First-principles data

Calculations on a Br atom (bonded to Si; one of 2 alike) of intact adsorbed SiBr4 on bare RuAl(110) (coverage 1.00 per nm²) with r2SCAN+rVV10 (remark: at best metastable, as a reacted form is lower) yield a bond length Br-Si of 2.20 Å and a height above the adsorbate-free surface's top heavy atom of 5.8 Å.